Computed values

Q: What does r2SCAN give for Te solute atom at the [001] symmetric tilt Σ5 (210) grain boundary in face-centred cubic Ag (X_Ag substitutional at the GB, distance to GB plane 1.3 Å, one X atom per 0.75 nm²) (remark: this method missed its lab check)?
A: The E_seg vs. substitutional solute in bulk Ag (E_seg < 0: segregation favored) is -0.31 eV.